According to DFT-PBEsol, a neutral Hf-on-Mg antisite defect in MgHfO₃ (space group R3̄, rhombohedral) (40-site supercell) has a computed widest gap near the Fermi level of 4.482 eV and a computed gap between filled and empty levels of 0.178 eV. According to rMS-RPBEl, the (112̄0) facet of SnZrBr₆ (space group R3̄, rhombohedral) (10.2 Å thick film) has an electron affinity of 4.4 eV. At the r²SCAN+rVV10 level, Ti₄FeNi (space group P4/mmm, tetragonal) shows a formation energy of -0.2 eV per atom. According to PET-OMat-S (machine-learned potential), KMgSbBr₂Cl₄ (space group C2, monoclinic) has a shear modulus (Hill average) of 5.40 GPa, a Young's modulus (Hill average) of 14.37 GPa, a highest zone-centre vibration of the computed cell of 274.6 cm⁻¹, an energy of mixing from KMgSbCl6 and KMgSbBr6 in the P312 structure of -0.300 meV/atom, a Poisson's ratio (Hill average) of 0.331 and a longitudinal speed of sound in a polycrystal of 2.786 km/s. At the DFT-PBEsol level, HfIr₈ (space group I4/mmm, tetragonal) shows an elastic constant C33 of 530.4 GPa, an elastic constant C44 of 242.1 GPa, a Poisson's ratio (Hill average) of 0.259, a longitudinal speed of sound in a polycrystal of 5.276 km/s, a transverse speed of sound in a polycrystal of 3.008 km/s and an elastic Debye temperature of 407.5 K. At the vdW-DF3-opt1 level, ordered PbSe₀.₃₇₅Te₀.₁₂₅S₀.₅ (space group Pm, monoclinic) (remark: doubtful: it includes the strain energy of another functional's geometry) shows an energy of mixing from Pb8Se3Te5 and Pb8Se3S5 in the P2/m structure of 14.73 meV/atom. At the DFT-PBEsol level, substitutional N on the O site (site 1 of 4) in ordered CuGa₀.₇₅Al₀.₂₅O₂ (space group P3̄m1, trigonal) (with 12.5% nitrogen) (remark: doubtful: the moment doesn't fit the electron count, so bands are partly filled on this k-mesh) shows a net spin moment of the cell of 0.667 μB and a largest spin moment on one atom of 0.273 μB. According to DFT (r2SCAN), a neutral Ir-on-Y antisite defect in Y₃Ir₂In₄ (space group P6̄, hexagonal) (27-site supercell) has a density of states within about 0.4 eV of the Fermi level of 0.495 states/eV per atom. At the DFT (r2SCAN) level, the (100) facet of MnNiCu₂ (space group I4̄m2, tetragonal) (5.4 Å thick film) shows a surface energy of 1.9 J/m². At the DFT (r2SCAN) level, substitutional Ge on the P site (site 2 of 2) in BaH₂SiP₄O₁₄ (space group P1̄, triclinic) (site fraction 1/8) shows a substitution energy of 5.2 eV. According to optPBE-vdW, a thin film exposing the (001) face of Sc₅Bi₄Se (ca. 15 Å thick, in the ordered crystal's own setting, outermost Bi sites occupied by As) has a density of states within about 0.2 eV of the Fermi level of 0.363 states/eV per atom. According to DFT (r2SCAN), B1 AlP has a lattice constant a of 5.040 Å, a density of 3.008 g/cm³, a mean distance to the nearest neighbour of 2.520 Å and a mean distance from P to its 6 nearest neighbours of 2.520 Å. In experiments on AlP (cubic, F-43m), the density is 2.4 g/cm³ (300 K).